B3LYP-D4/C-PCM predicts that the second intermediate in the aqueous cleavage of the Ga-Sb bond of Ga(OH)2(H2O)-SbH2 (a cluster model of GaSb) by HBr (3 further explicit waters, etchant at 1 mol/L, its parts already together, a path on which the metal first binds the new group; at this point: with the bond whole and a new group other than water on the metal) has a Ga–Sb_LG distance (LG: leaving group) of 2.681 angstrom, a length of the new Ga-Br bond of 2.380 angstrom and a ∠(new ligand–central atom–leaving group) of 109 deg.